First-principles data

Yb2Si2O7 in C2/m | DFT-r2SCAN | formation enthalpy -3.30 eV/atom
tetragonal Bi2PtBa4 in #122 | DFT-PBE | formation enthalpy -0.86 eV/atom
orthorhombic FeRb5O4 in #31 | DFT-r2SCAN | formation enthalpy -1.41 eV/atom
FeNiGe in Cmcm | DFT-r2SCAN | formation enthalpy -0.04 eV/atom